Calculated properties

- CaIrF$_{6}$ (C2/m): r2SCAN+rVV10 formation energy -2.63 eV per atom
- La$_{2}$ZnO$_{4}$ (C2/m): r2SCAN formation energy -3.05 eV per atom